First-principles data

| formula | space group | system | functional | remark | result |
|---|---|---|---|---|---|
| Mo₃TiN₄ | P3m1 | C_N (site 1 of 8), with 12.5% carbon | r²SCAN | - | average DOS within approximately ±0.4 eV of the Fermi level 0.389 states/eV per atom |
| ZnRuSrP | P4/nmm | - | vdW-DF2 | - | average DOS within approximately ±0.4 eV of the Fermi level 0.436 states/eV per atom |
| Al₂Ti₃Hf | P-3m1 | Ta_Hf, substituted fraction x = 1/6 | HSE | - | average DOS within approximately ±0.4 eV of the Fermi level 0.689 states/eV per atom |
| Hf2Se3Te | P3m1 | - | rMS-RPBEl | - | average DOS within approximately ±0.4 eV of the Fermi level 0.187 states/eV per atom |
| AuMg₃N | Pm-3m | - | vdW-DF2 | - | average DOS within approximately ±0.4 eV of the Fermi level 0.327 states/eV per atom |
| GaZn₂AuBa | I4mm | neutral Gaᵢ, cell size N_atoms = 25 | r²SCAN | - | average DOS within approximately ±0.4 eV of the Fermi level 0.393 states/eV per atom |
| YLa₂Mg | C2/m | neutral V_Y, cell size N_atoms = 32 | r²SCAN | - | average DOS within approximately ±0.4 eV of the Fermi level 1.243 states/eV per atom |
| Zr₆C₃O₂ | C2/m | neutral V_Zr (site 2 of 2), cell size N_atoms = 33 | LDA | - | average DOS within approximately ±0.4 eV of the Fermi level 0.298 states/eV per atom |
| RuCrMo₂N₄ | P-3m1 | - | GGA-PBEsol | - | average DOS within approximately ±0.4 eV of the Fermi level 0.656 states/eV per atom |
| AgInSe₂ (silver indium selenide) | R-3m | Bi_Se, with 3.85% bismuth | GGA-PBEsol | - | average DOS within approximately ±0.4 eV of the Fermi level 0.331 states/eV per atom |
| Nb₂C (diniobium carbide) | Pnma | B_C, substituted fraction x = 1/8 | r²SCAN | - | average DOS within approximately ±0.4 eV of the Fermi level 0.512 states/eV per atom |
| NiFeZrSi₂ | I-4m2 | - | GGA-PBEsol | - | average DOS within approximately ±0.4 eV of the Fermi level 0.639 states/eV per atom |
| modified-fluorite ruthenium(IV) oxide | - | - | vdW-DF3-opt1 | - | average DOS within approximately ±0.4 eV of the Fermi level 0.546 states/eV per atom |
| AlCuNb | I4mm | - | HSE | - | average DOS within approximately ±0.4 eV of the Fermi level 0.297 states/eV per atom |
| TiHfP | P31m | Sc_Hf, substituted fraction x = 1/9 | r²SCAN+rVV10 | - | average DOS within approximately ±0.4 eV of the Fermi level 0.730 states/eV per atom |
| NbZr₂HfN₄ | R-3m | - | rVV10 | - | average DOS within approximately ±0.4 eV of the Fermi level 0.371 states/eV per atom |
| CoIrLaP₂ | I-4m2 | As_P, with 25% arsenic | r²SCAN | - | average DOS within approximately ±0.4 eV of the Fermi level 0.604 states/eV per atom |
| Cu₂Ag | I4/mmm | neutral Ag_Cu, cell size N_atoms = 27 | HISS | - | average DOS within approximately ±0.4 eV of the Fermi level 0.205 states/eV per atom |
| Co₄LaCa | F-43m | - | GGA-PBEsol | - | average DOS within approximately ±0.4 eV of the Fermi level 1.366 states/eV per atom; spin polarization P close to the Fermi level -50.56 %; largest single-site spin moment (m_max) 0.864 Bohr magnetons |
| Pb₃Sr₅F | Fmmm | - | HSE12s | - | average DOS within approximately ±0.4 eV of the Fermi level 0.509 states/eV per atom |
| Co₄Si₅ | P2₁/m | - | r²SCAN | - | average DOS within approximately ±0.4 eV of the Fermi level 0.313 states/eV per atom |
| Cu₄Mg₈Ca | C2/m | neutral V_Cu, cell size N_atoms = 26 | GGA-PBEsol | - | average DOS within approximately ±0.4 eV of the Fermi level 0.457 states/eV per atom |
| InPt₂Ce₂ | P4/mbm | - | GGA-PBEsol | doubtful: the average over energy may be far from the value at the Fermi level itself, and can even change the other way | average DOS within approximately ±0.4 eV of the Fermi level 2.943 states/eV per atom |
| Sr4In3AuN4 | I4mm | - | HSE | - | average DOS within approximately ±0.4 eV of the Fermi level 0.192 states/eV per atom |
| Al₂Cu₃Au | C2/c | - | HSE | - | average DOS within approximately ±0.4 eV of the Fermi level 0.177 states/eV per atom |
| Pt₂B | P6₃/mmc | Fe_Pt, substituted fraction x = 1/16 | r²SCAN | - | average DOS within approximately ±0.4 eV of the Fermi level 0.471 states/eV per atom; spin polarization P close to the Fermi level -8.89 %; total spin moment per cell 3.22 Bohr magnetons; largest single-site spin moment (m_max) 3.004 Bohr magnetons |
| AlPd₅Pt₂ | Pbam | neutral V_Pd (site 3 of 3), cell size N_atoms = 32 | r²SCAN | - | average DOS within approximately ±0.4 eV of the Fermi level 0.976 states/eV per atom |
| Rh₆MgSi₄ | P-6m2 | neutral V_Rh (4-fold site), cell size N_atoms = 33 | optB86b-vdW | - | average DOS within approximately ±0.4 eV of the Fermi level 0.364 states/eV per atom |
| Zr₂Hf₃CN₄ | R3m | neutral V_N (site 2 of 4), cell size N_atoms = 30 | GGA-PBEsol | - | average DOS within approximately ±0.4 eV of the Fermi level 0.286 states/eV per atom |
| Hf4FePt | P4/mcc | Al substituting for Fe, 1 in 4 | r²SCAN | - | average DOS within approximately ±0.4 eV of the Fermi level 1.066 states/eV per atom |
| NiPdRhZr | Pmmm | Fe_Rh, substituted fraction x = 1/8 | GGA-PBEsol | - | average DOS within approximately ±0.4 eV of the Fermi level 0.743 states/eV per atom; spin polarization P close to the Fermi level -19.48 %; largest single-site spin moment (m_max) 2.533 Bohr magnetons |
| Al₄Ga₃MgCa₂ | P-4m2 | neutral Al_Ca, cell size N_atoms = 30 | HSE | - | average DOS within approximately ±0.4 eV of the Fermi level 0.246 states/eV per atom |